Ir2NiGa (space group Fm-3m), Pt dopant on an Ir site (Pt_Ir), 1 out of 16 by OFR2 → density of states within about 0.4 eV of the Fermi level 0.840 states/eV per atom, spin polarisation near the Fermi level -34.67 %, net spin moment of the cell 13.1 μB, largest spin moment on one atom 0.910 μB
GaAl3BAs5 (space group R3m), Zn dopant on a Ga site (Zn_Ga), 1 out of 4 by DFT (LDA) (remark: doubtful) → net spin moment of the cell 0.000 μB, largest spin moment on one atom 0.000 μB
HfWRuC (space group P-6m2), neutral native W interstitial (W_i), pure-element reservoirs, 32-atom supercell by DFT-HSE06 (remark: doubtful: it includes the strain energy of another functional's geometry) → formation energy 1.43 eV
trirutile Ta2VO6, Pt dopant on a Ta site (Pt_Ta), 1 out of 8 by r2SCAN+rVV10 (remark: not the ground state; doubtful: the moment doesn't fit the electron count, so bands are partly filled on this k-mesh) → computed gap between filled and empty levels 0.000 eV
(10-10) C14 Laves phase CaCd2 surface, 10.3 Å thick film by DFT-PBEsol → work function 3.20 eV
BaIrRhB2 (space group I-4m2) by DFT-r2SCAN → density of states within about 0.4 eV of the Fermi level 0.251 states/eV per atom
stannite Cu2HgSiTe4 (space group I-42m), Cd substituting for Cu, 1 in 8 by DFT-r2SCAN → lattice constant a 6.263 Å, lattice constant c 11.76 Å, mean distance from the doped site to its 4 nearest neighbours 2.816 Å, change in volume per atom 2.938 %
TlCrO2Cl2 (space group Pmm2) by DFT-HSE06 → computed widest gap near the Fermi level 2.598 eV, computed gap between filled and empty levels 2.598 eV, largest spin moment on one atom 2.923 μB
NbW2ReSe8 (space group Imm2), neutral vacant Se site (Va_Se) (site 4 of 4), pure-element reservoirs, 24-atom supercell by HSE06+D3(BJ) (remark: doubtful: it includes the strain energy of another functional's geometry) → formation energy 3.68 eV
(100) CuAl2AsSe2 surface (space group I-4m2), 9.9 Å thick film by rev-vdW-DF2 → computed band gap 0.00 eV
Mg5PdAg4 (space group P4/mmm) by DFT-PBEsol → density of states within about 0.2 eV of the Fermi level 0.311 states/eV per atom
Ti4Ru (space group R-3m) by DFT-r2SCAN → formation energy -0.36 eV/atom
(010) Ag3Zn3Ga2 surface (space group C2/m), 8.5 Å thick film by DFT-HSE06 (remark: doubtful: it includes the strain energy of another functional's geometry) → surface energy 0.80 J/m2
(11-20) AgTlO2 surface (space group R-3m), 3.4 Å thick film by MGGAC → electron affinity 4.65 eV
TaSn2 (space group Fddd) by DFT-HSE06 → density of states within about 0.4 eV of the Fermi level 0.406 states/eV per atom
La3PdIn11 (space group P4/mmm), neutral In vacancy (site 3 of 4), 30-atom cell by DFT-r2SCAN → mean outward shift of the defect site's first shell of neighbours -0.025 Å, largest shift of a host atom 0.092 Å
In7GaAs5Sb3 (space group Pm), neutral As on the Sb site (As_Sb) (site 2 of 3), 32-site supercell by DFT (LDA) → computed gap between filled and empty levels 0.000 eV
Pd6BiO8 (space group Fm-3m), neutral O vacancy, 30-atom cell, from the pure elements by DFT-r2SCAN → formation energy 3.02 eV
Ba2Sr3Al5Sn (space group P-6m2), Cd substituting for Al (3-fold site), 1 in 20 by DFT-PBEsol (remark: doubtful) → density of states within about 0.4 eV of the Fermi level 0.433 states/eV per atom
(100) LaAuO3 surface (space group P2_1/m), 3.8 Å thick film by r2SCAN+rVV10 → electron affinity 2.24 eV
KYSiS4 (space group P2_1) by DFT-r2SCAN → lattice constant a 6.410 Å, lattice constant b 6.620 Å, lattice constant c 8.591 Å
Ga2AlN2As (space group Imm2), (100) surface, 3.4 Å film by DFT-r2SCAN → computed band gap 0.40 eV
1T-HfS2 (space group P-3m1) by rev-vdW-DF2 → mean electron effective mass 0.56 m_e
(110) ordered Rb0.2K0.8F surface (space group C2/m), 10.8 Å thick film by HISS → ionization energy 7.56 eV